According to BLYP, Ni4CoAu2In3 (Pm) (remark: doubtful: it includes the strain energy of another functional's geometry) has an alloy formation enthalpy from the P2/m parent compounds Ni4Au3In3 and Ni4Co3In3 of 23.36 meV/atom.